Simulation summary

- PtV2Te6, arsenic at the tellurium position (next to 1 Pt and 2 V) in a sheet, substituted fraction x = 1/18: r²SCAN a-axis length 3.695 Å, b lattice parameter 20.07 Å, thickness t measured between outermost atomic centres 3.754 Å, average nearest-neighbor distance at the 3-coordinate dopant site 2.479 Å, relative change in area per atom 0.873 %
- scheelite-type ScVO4 (space group I41/a, no. 88), niobium at the vanadium position, substituted fraction x = 1/8: r²SCAN a-axis length 4.877 Å, unit-cell parameter c 10.60 Å, average nearest-neighbor distance at the 4-coordinate dopant site 1.864 Å, atomic volume change ΔΩ/Ω_0 0.857 %
- Ca3Ga3Si2TaO14 (space group P321), Se substituting for O (next to 1 Ga and 1 Ta), 1 in 28: r²SCAN a-axis length 8.198 Å, unit-cell parameter c 5.057 Å, average nearest-neighbor distance at the 2-coordinate dopant site 2.454 Å, atomic volume change ΔΩ/Ω_0 4.575 %
- orthorhombic Ag3NbSe2Te2 (space group Cmm2, no. 35): r²SCAN a-axis length 8.678 Å, b lattice parameter 9.184 Å, unit-cell parameter c 6.303 Å